First-principles data

A neutral missing oxygen atom (site 4 of 4) in lithium yttrium tungstate (P2/c) (48-site supercell, all Δμ = 0 relative to the elemental phases) was studied in PBEsol, where its formation energy equals 5.12 eV. Within HSE06, a neutral Pd vacancy in Pt2PdAl (P4/mbm) (32-atom cell, from the pure elements) (remark: doubtful: it includes the strain energy of another functional's geometry) is found to have a formation energy of 1.74 eV. Within SevenNet-0 (machine-learned potential), a neutral missing iridium atom (next to 4 Ir and 8 Rh) in Ir₃Rh₂ (I4/mmm) (rhodium-rich, 25 atoms/cell) is found to have a formation energy of 1.55 eV. Within PET-OMat-S+D3(BJ) (machine-learned potential), a neutral Sn-on-Zn antisite (site 1 of 2) in Zn2SnSiN4 (I-4) (40-atom cell, from the pure elements) is found to have a formation energy of 2.73 eV. A neutral hydrogen interstitial defect in LaPbSbO₆ (P312) (27-site supercell, all Δμ = 0 relative to the elemental phases) was studied in HSE06 (remark: doubtful: it includes the strain energy of another functional's geometry), where its formation energy equals 0.00 eV. Within rVV10, a neutral missing selenium atom (site 3 of 4) in TiMo₃Se₈ (Pmm2) (48-site supercell, all Δμ = 0 relative to the elemental phases) is found to have a formation energy of 2.85 eV. A neutral Ir interstitial in La2Ir4Sn3Ge (P-4m2) (30-atom cell, from the pure elements) was studied in PBEsol, where its formation energy equals 1.01 eV. A neutral missing aluminum atom in V₃Mn₂Al₂ (R3̄m) (28-site supercell, all Δμ = 0 relative to the elemental phases) was studied in r2SCAN (remark: doubtful: the cells may be in different spin or electronic states, so their differences needn't come from the stated change), where its formation energy equals 2.92 eV. A neutral missing vanadium atom (6-fold site) in Ti₂V₁₁ (R3̄m) (vanadium-rich, 52 atoms/cell) was studied in r2SCAN, where its formation energy equals 0.76 eV. Within rVV10, a neutral tungsten antisite on the molybdenum site (site 2 of 2) in TaWMo₂S₈ (Pm) (24-site supercell, all Δμ = 0 relative to the elemental phases) is found to have a formation energy of 0.21 eV. Within r2SCAN, a neutral As vacancy (site 3 of 3) in Al4PAs3 (Pmn21) (32-atom cell, from the pure elements) is found to have a formation energy of 4.49 eV. Within r2SCAN+SOC, a neutral missing titanium atom (next to 6 N) in Ti₄NbCN₄ (I4/mmm) (50-site supercell, all Δμ = 0 relative to the elemental phases) (remark: doubtful: it includes the strain energy of another functional's geometry) is found to have a formation energy of 3.01 eV. Within LDA, a neutral missing gallium atom in In₂GaSe₃ (C2/m) (36-site supercell, all Δμ = 0 relative to the elemental phases) (remark: doubtful: it includes the strain energy of another functional's geometry) is found to have a formation energy of 3.25 eV. Within r2SCAN+SOC, a neutral P-on-Pd antisite in BaPd4SnP2 (P4/mmm) (32-atom cell, from the pure elements) (remark: doubtful: it includes the strain energy of another functional's geometry) is found to have a formation energy of 0.91 eV. Within AM05, a neutral missing iridium atom in IrPt₆Pd (P4/mmm) (32-site supercell, all Δμ = 0 relative to the elemental phases) (remark: doubtful: it includes the strain energy of another functional's geometry) is found to have a formation energy of 0.72 eV. A neutral Hf-on-Sc antisite in ScHf2Pt2 (P4/mbm) (30-atom cell, from the pure elements) was studied in HSE06 (remark: doubtful: it includes the strain energy of another functional's geometry), where its formation energy equals 0.30 eV. Within PBEsol, a neutral La-on-In antisite in SrLaIn (P63/mmc) (36-atom cell, from the pure elements) is found to have a formation energy of 2.52 eV. Within r2SCAN+D3(BJ), a neutral fluorine interstitial defect in SrRuIrO₆ (P312) (27-site supercell, all Δμ = 0 relative to the elemental phases) (remark: doubtful) is found to have a formation energy of -0.67 eV. A neutral O interstitial in Cd3Se2Te (I-4m2) (30-atom cell, from the pure elements) was studied in TM (remark: doubtful: it includes the strain energy of another functional's geometry), where its formation energy equals -0.14 eV. Within HSE06, a neutral N vacancy (site 1 of 3) in Ta6Nb2CN3 (P2/m) (24-atom cell, from the pure elements) (remark: doubtful: it includes the strain energy of another functional's geometry) is found to have a formation energy of 2.87 eV. A neutral N-on-C antisite in Al4CN2O (I-42m) (40-atom cell, from the pure elements) was studied in r2SCAN, where its formation energy equals -1.33 eV. A neutral Si vacancy (site 7 of 11) in Sn2GeSi11 (Cm) (42-atom cell, from the pure elements) was studied in LDA (remark: doubtful: it includes the strain energy of another functional's geometry), where its formation energy equals 3.04 eV. Within PET-MAD-S 1.6 (machine-learned potential), a neutral missing iridium atom in La₄IrPdTe₂ (P2/m) (32-site supercell, all Δμ = 0 relative to the elemental phases) is found to have a formation energy of 2.15 eV. Within MACE-MPA-0 (machine-learned potential), a neutral Pb vacancy (next to 1 S and 3 Te) in Pb3Cd5S6Te2 (Cm) (32-atom cell, from the pure elements) is found to have a formation energy of 1.06 eV.